DFT results

r²SCAN on HSE06 geometries run on Ga1 N1, F(i)-O(N) complex, charge +1, spin 1/2, about C1 symmetry, nucleus: Ga with 4 N at 1.95 to 1.96 Å, 2.7 Å from the atom with the most spin (remark: this charge is never the stable one; the sign means little, as η is near 1) finished: quadrupole coupling eQVzz/h of ⁶⁹Ga = 2.86 MHz